When the reaction Mo(CH2CHCH2)Cp(CO)2* + O* → MoCp(CO)2* + CH2CH(CH2)O* on Mo(111) is calculated with rev-vdW-DF2 (remark: this method missed its lab check; a lower path, on which other bonds change too, may exist; the barrier may be far too high, as the path may not begin at the reactant's lowest pose; only an estimate, as no saddle converged), the activation barrier from the separately adsorbed reactants is 1.46 eV.